DFT results

An ultrathin sheet of MoSTe (P6<sub>3</sub>mc) (1L) was studied in DFT-LDA (remark: doubtful), where its conduction band minimum below the vacuum level equals 3.6 eV. Within r2SCAN+rVV10, an ultrathin sheet of InTaS<sub>2</sub>Se<sub>2</sub> (Pm) (1L) (remark: doubtful) is found to have a conduction band minimum below the vacuum level of 5.4 eV.